Simulation summary

| compound | space group | case | experimental value | method | remark | result |
|---|---|---|---|---|---|---|
| C4H4I2ZnN2 | #74 | pressurized to 1.5 GPa | - | rVV10 | - | computed bandgap 1.23 eV |
| scandium platinum arsenide ScPt5As | #123 | - | - | HSE06 | - | mean atomic volume 16.1 Å³/atom |
| Nb2Co | I4/mcm | - | - | r2SCAN | - | mean atomic volume 15.4 Å³/atom |
| LaNi3PtGa6 intermetallic | #38 | - | - | r²SCAN+rVV10 | - | density of states within about 0.4 eV of the Fermi energy 0.387 states/eV per atom |
| Hf4RhCu | Cmmm | - | - | r2SCAN | - | formation energy per atom -0.41 eV/atom |
| tantalum titanium gallium carbide Ta5TiGa2C2 | #38 | - | - | MACE-MPA-0 (machine-learned potential) | - | lowest zone-center optical phonon frequency (negative if imaginary) 75.37 cm⁻¹ |
| BaSrZr2O6 | Imm2 | +1% uniaxial strain along [100] | - | r2SCAN | - | longest O bond length in the first coordination shell 2.115 Å; mean transverse normal strain -0.240 % |
| copper cadmium tin sulfide Cu2CdSnS4 | #25 | - | Cu2CdSnS4 (tetragonal, I-42m): band gap = 1.39 eV | HSE06 | - | computed bandgap 0.49 eV |
| Cr8Ru intermetallic | #139 | ε_biax = -1.5% in the (001) plane | - | PBEsol | - | computed bandgap 0.00 eV |
| Ga3AsSb2 | #8 | - | - | PBEsol | - | formation energy per atom -0.01 eV/atom |
| Ta5VRhNi intermetallic | #25 | - | - | HSE06 | - | computed bandgap 0.00 eV |
| strontium copper oxide SrCu2O3 | #59 | ε_biax = +1.6% in the (010) plane | - | PBEsol | - | computed bandgap 0.00 eV |
| Cu2AlGaSSe3 | #1 | - | - | PET-MAD-S 1.6 (machine-learned potential) | - | compression modulus 68 GPa |
| KLuO2 | P63/mmc | at 10 GPa | - | r2SCAN | - | elastic stiffness constant C33 228.4 GPa; elastic stiffness constant C44 57.11 GPa; Poisson's ratio (Hill) 0.276; isotropic aggregate VP 5.707 km s⁻¹; transverse wave speed cT in a polycrystalline solid 3.175 km s⁻¹; θD from elastic constants 436.5 K |
| Co2Pd2Cu intermetallic | #107 | - | - | PET-OMat-S (machine-learned potential) | without LO-TO splitting | maximum zone-center phonon frequency (no LO-TO splitting) 254 cm⁻¹ |
| RbCuSe | P63/mmc | - | - | TASK | - | electron effective mass 0.17 mₑ |
| HgZn4S2Te3 | #160 | ε_biax = +1% in the (0001) plane | - | r2SCAN | - | mean atomic volume 26.4 Å³/atom |
| NaCl-type ZnTe | - | - | - | PET-MAD-S 1.6 (machine-learned potential) | - | relative energy vs. the P63/mmc polymorph 103.8 meV atom⁻¹ |
| AgIn3As2S2 | #115 | - | - | r2SCAN | - | modulus of rigidity (Hill average) 20.72 GPa; E_VRH 55.54 GPa; elastic stiffness constant C11 98.77 GPa; elastic stiffness constant C12 30.99 GPa; elastic stiffness constant C13 48.13 GPa |
| Pt16BiAs | C2/m | - | - | PET-OMat-S (machine-learned potential) | - | lowest zone-center optical phonon frequency (negative if imaginary) -68.00 cm⁻¹ |
| CuZnS2O8 | #12 | - | - | HSE06 | - | magnetic moment per atom 0.08 Bohr magnetons per atom |
| strontium platinum silicide Sr2Pt6Si | #12 | uniaxial strain ε = +3% along [100] | - | HSE06 | - | density of states within about 0.2 eV of the Fermi energy 0.223 states/eV per atom; strain energy 7.662 meV atom⁻¹; stress along the uniaxial loading direction (positive for tension) 4.211 GPa |
| P2-type NaCoO2 | - | shear strain of +3% between the [1-100] and [0001] directions | - | MS2 | - | computed minimum vertical band gap 2.344 eV |
| SrGaSiH | #156 | ε_biax = -2.4% in the (10-10) plane | - | r2SCAN | - | lowest zone-center optical phonon frequency (negative if imaginary) 135.9 cm⁻¹ |